DFT results

MgSbSe2I [C2/m, No. 12], +1.6% uniaxial strain along [100]
functional: r²SCAN
softest optical mode frequency at q = 0 (negative if unstable): 38.79 cm⁻¹
average high-frequency dielectric constant: 7.620
directionally averaged long-wavelength refractive index: 2.760